Computed values

Calculations on Mn2GeSe4 in Pnma with r2SCAN (remark: without LO-TO splitting) yield a top zone-centre optical mode of 296 cm⁻¹.
With r²SCAN+rVV10, we obtain for ordered Mg₀.₂₅Cd₀.₇₅S in P4̄3m (remark: without LO-TO splitting) a top zone-centre optical mode of 338 cm⁻¹.
With r2SCAN, we obtain for AgPdAs₂O₇ in C2 (remark: has imaginary modes; without LO-TO splitting) a top zone-centre optical mode of 838 cm⁻¹.
With r2SCAN, we obtain for BaLaMgNbO6 in F-43m (remark: has imaginary modes; without LO-TO splitting) a top zone-centre optical mode of 806 cm⁻¹.